Calculated properties

We ran r²SCAN on BaPtCdGa₂ (space group #119) (-0.75% uniaxial strain along [110]) and found that its unit-cell edge length a is 4.590 Å, its cell length c is 10.95 Å, its ρ_calc is 8.416 g/cm3, its mean distance to the closest neighbouring atom is 2.823 Å, its minimum first-shell distance around Ba is 3.527 Å and its distance from Ba to its farthest first-shell neighbor is 3.571 Å.
We ran r²SCAN on VCoGe (space group Pnma) (+1% biaxial strain in the (100) plane) and found that its unit-cell edge length a is 5.966 Å, its cell length b is 3.668 Å, its cell length c is 6.970 Å, its ρ_calc is 7.947 g/cm3, its mean distance to the closest neighbouring atom is 2.387 Å and its minimum first-shell distance around Ge is 2.310 Å.